* InGaPSb (11-20) (R3m, #160), 6.4-Å-thick slab: DFT (PBEsol) (remark: doubtful: it includes the strain energy of another functional's geometry) surface formation energy 0.47 J/m²